- Y3FeSb (Pm-3m): DFT-r2SCAN calculated band gap 0.00 eV
- Al4HfTiO10 (Amm2): DFT-HSE06 calculated band gap 4.99 eV
- NaTaN2 (R-3m): GW (G₀W₀@PBE) calculated band gap 1.99 eV
- BeCu2SnSeS3 (P1): r2SCAN0 calculated band gap 2.59 eV